First-principles data

| compound | space group | measured | theory | remark | incompressibility [GPa] |
|---|---|---|---|---|---|
| Ca2Pt2Sn | Immm, #71 | - | DFT-HSE06 | - | 83 |
| Co2In3Ni | P4/mmm, #123 | - | DFT-r2SCAN | doubtful | 130 |
| GaS | Pnnm, #58 | GaS (P63/mmc): bulk modulus 37 GPa | DFT-PBEsol | - | 29 |
| Nb3MoRu2 | P4/mmm | - | PET-OMat-S (machine-learned potential) | - | 219 |
| CsPbSb | P63mc | - | DFT-PBEsol | - | 20 |
| Y2SeH4 | R-3m | - | DFT-PBEsol | - | 89 |
| MgPb3SeTe3 | Amm2, #38 | - | DFT-PBEsol | - | 38 |
| Ni2CoIn3 | Cmmm | - | DFT-PBEsol | - | 123 |
| AlCuHfZn | F-43m, #216 | - | DFT-PBEsol | - | 130 |
| Ag4Au2NbSe8Ta | P-4m2, #115 | - | PET-MAD-S 1.6 (machine-learned potential) | - | 25 |
| GaHfZr | P63/mmc, #194 | - | PET-OMat-S (machine-learned potential) | - | 108 |
| AgAuCu2Si4Sr2 | C222, #21 | - | DFT-HSE06 | - | 84 |